DFT results

ordered Sr₀.₅Ca₀.₅O (P4/mmm, no. 123), F_O center (next to 2 Ca and 4 Sr), substituted fraction x = 1/16 | DFT-r2SCAN | a-axis length 3.529 Å | unit cell dimension c 5.008 Å | mean dopant–neighbour distance over the 6 closest atoms 2.580 Å | relative change in volume per atom 0.031 %
PtPdSn₄ (P4/mmm, no. 123), Pdᵢ⁰ center, 24 atoms per supercell | LAK | density of states within about 0.4 eV of the Fermi energy 0.348 states/eV per atom
CdZn4S2Se3 (R3m) | DFT-HSE06 | calculated minimum direct band gap 2.296 eV
LuHOSe (P21/m), (010) surface, 7.8 Å film | AM05 | E_vac − E_CBM 2.07 eV
Ti₃Ir₂Pt, (101) surface slab, film thickness ca. 11 Å, Miller indices {301} in the underlying tetragonal lattice, Co substitution at the outermost Ir positions | vdW-DF2 | net magnetization 0.03 μ_B/atom
SrNi₂P₂ (1 0 0) surface (I4/mmm, no. 139), 15.6 Å slab | DFT-HSE06 | calculated energy band gap 0.00 eV; vs observed: bulk SrNi2P2 (phase not stated): band gap 0 eV (a metal, no gap)
Ta7NbN4 (P3m1), neutral Ta vacancy (site 6 of 7), 48-atom cell | DFT-PBEsol | density of states within about 0.4 eV of the Fermi energy 0.408 states/eV per atom
Ca₂MgIn₆ (P3̄m1, no. 164) | PET-OMat-S (machine-learned potential) | bulk modulus B 36 GPa
ScCu5 (F-43m), Ti substituting for Sc, 1 in 4 | optPBE-vdW | density of states within about 0.4 eV of the Fermi energy 0.547 states/eV per atom
Ta₃Mo (P1̄, no. 2), Vac_Ta⁰ center (site 3 of 3), 32 atoms per supercell | DFT-r2SCAN | density of states within about 0.4 eV of the Fermi energy 0.961 states/eV per atom
HfRhCoIn (I4̄m2, no. 119), Pd_Rh center, substituted fraction x = 1/8 | DFT-r2SCAN | density of states within about 0.4 eV of the Fermi energy 0.319 states/eV per atom | near-EF spin polarization 1.61 % | total spin moment per cell 0.179 Bohr magnetons | largest local spin magnetic moment μ_spin 1.560 Bohr magnetons
Ti₂Pt (1 0 0) surface (I4/mmm, no. 139), 9.4 Å slab | DFT-r2SCAN | density of states within about 0.2 eV of the Fermi energy 0.795 states/eV per atom
ordered La₂Zn₀.₅Cd₀.₅As₄ (I4̄2m, no. 121) | DFT-PBEsol (remark: doubtful: the cell and its end members may not have kept one structure) | energy of mixing ΔE_mix (reference states: La₂ZnAs₄ and La₂CdAs₄, both in space group P4̄m2) 9.021 meV atom⁻¹
AgAu3Hg4Se3S (P1) | DFT-PBEsol | mean atomic volume 25.1 A^3/atom
La₃CuO₆, (110) surface slab, ~10 Å thick, indexed on the ordered crystal's axes, outermost O replaced by S | DFT (LDA) | E_vac − E_CBM 5.32 eV
Sn₅BiSe₆ (C2/m, no. 12), Al_Sn center (site 3 of 3), substituted fraction x = 1/20 | r2SCAN+rVV10 (remark: doubtful: it includes the strain energy of another functional's geometry) | substitution energy E_sub -0.09 eV